DFT results

crystal  case  method  transition-state interatomic distance of the H–Si bond made in the reaction [Å]  transition-state interatomic distance of the H–Cl bond made in the reaction [Å]  TS bond length of the H–H bond that is cleaved [Å]  d(Si–Cl) at the TS (bond cleaved) [Å]  lower bound on the imaginary frequency of the transition state [cm⁻¹]
Cl-covered Si(001)-2×1, strained by +1.5% in its plane  reaction H2(g) + Cl* → H* + HCl(g) (exchange with a surface group; the two bonds swap partners) at a surface Si atom, 2.44 nm² cell  r2SCAN+rVV10  1.71  1.77  0.89  2.64  632